CsRbSe (#129), (1,1) superlattice by GGA-PBEsol => mass density 3.679 g cm⁻³, mean nearest-neighbour (NN) spacing 3.501 Å, a-axis lattice constant 5.745 Å, lattice constant c 8.135 Å, avg. distance from Rb to its 4 NNs 3.462 Å, avg. distance from Cs to its 4 NNs 3.578 Å
tin dioxide (SnO$_{2}$), 2D form by r²SCAN+D3(BJ) (remark: doubtful: it includes the strain energy of another functional's geometry) => ΔH$_{f}$ -1.6 eV per atom
ordered Mg$_{0.25}$Zn$_{0.25}$Cd$_{0.5}$Se (#6), (1,1) superlattice by MACE-MPA-0+D3(BJ) (machine-learned potential) => mean atomic volume 27 Å³/atom
MgPbSe$_{2}$ (#186) by GGA-PBE => direction-averaged hole mass m$_{h}$ (harmonic mean) 0.556 m_0